DFT results

La₄NiAg₂Ga (R-3m) | SevenNet-l3i5 (machine-learned potential) | average volume per atom 26 A^3/atom